Si dangling bond with three Si back-bonds in the near-interface region of Si(001) covered by HfSiO4, 0.6 Å into the Si from interface 1, the upper (001) face of Si against HfSiO4, total charge 0, reaction: Si• + H2S → Si-SH + H by DFT-HSE06 (remark: one path at one site in one model; the released atom ends up bonded, not free; an end point may not be fully relaxed; not checked against measurements) => E_FS relative to neutral DB + H2S(g) 0.93 eV